DFT results

At the LDA level, perovskite-structured BaTiO3 ((001) film at +1% biaxial strain, space group Amm2, pseudocubic axes a ≤ b) (remark: not checked against measurements; the cell is polar, so this may be a frozen ferroelectric's response) shows a polarization P from ionic displacements and formal charges of 20.9 μC cm⁻².